formula & symmetry & case & method & remark & result \\
\hline
B$_{4}$MoTi & P6/mmm, No. 191 & - & r²SCAN+SOC & - & density of states within about 0.4 eV of the Fermi level 0.337 states/eV per atom \\
Ti2Ge & I4/mmm & Sn substituting for Ge, 1 in 10 & r²SCAN+SOC & - & density of states within about 0.4 eV of the Fermi level 0.936 states/eV per atom \\
tetragonal perovskite O$_{3}$RuSr & I4/mcm, No. 140 & hafnium at the strontium position (Hf$_\text{Sr}$), 1-in-8 replacement & r2SCAN & - & lattice constant a 5.482 Å; lattice constant c 7.968 Å; mean distance from the doped site to its 12 nearest neighbours 2.572 Å; change in volume per atom -1.306 % \\
Pt$_{6}$Zn$_{5}$Zr(010) slab & Cmmm, No. 65 & 6.0 Å thick film & HISS & - & density of states within about 0.2 eV of the Fermi level 0.444 states/eV per atom \\
InBi & P4/nmm & P substituting for Bi, 1 in 16 & HSE06 & - & substitution energy 0.48 eV \\
Pb$_{2}$SSe$_{3}$Sn$_{2}$(110) slab & P4mm, No. 99 & 14.9 Å thick film & r2SCAN & - & electron affinity 3.62 eV \\
F$_{2}$HTl(100) slab & I4/mcm, No. 140 & 14.6 Å thick film & PBEsol & - & ionization potential 6.87 eV \\
Au$_{2}$PbYb$_{2}$ & P4/mbm, No. 127 & arsenic at the lead position (As$_\text{Pb}$), 1-in-6 replacement & r2SCAN & doubtful & substitution energy -0.31 eV \\
Hf3Ti5N8 & R-3m & O substituting for N (site 3 of 4), 4.17% O & r²SCAN+D3(BJ) & - & density of states within about 0.4 eV of the Fermi level 0.369 states/eV per atom \\
CCs & Pnma, No. 62 & phosphorus at the carbon position (P$_\text{C}$) (6-fold site), 1-in-16 replacement & HSE06 & - & substitution energy 0.38 eV \\
Nb$_{2}$Sn(001) slab & I4/mmm, No. 139 & 4.5 Å thick film & HSE06 & - & work function 3.38 eV \\
FeMnS$_{3}$(110) slab & P2$_{1}$/m, No. 11 & 11.2 Å thick film & PBEsol & doubtful & net moment 0.56 μB per atom \\